Calculated properties

r2SCAN+rVV10 predicts that a surface Ti atom (bonded to 8 Si, and to N of the adsorbate; 0.2 Å above the adsorbate-free surface's top heavy atom; one of 3 alike) beside reacted Ta(NMe2)5 (split into C8H24N4Ta (on Si and Ti) and C2H6N (on Ti)) on bare TiSi2 (001) substrate (C54 phase) (coverage 0.64 per nm²) (remark: the thin slab distorts; the surface is metastable, as it has a lower form; other products may be lower) has a smallest bond length d(Ti–Si) of 2.63 angstrom, a longest Ti–Si bond length of 2.87 angstrom and a bond length between surface Ti and adsorbate N of 1.99 angstrom.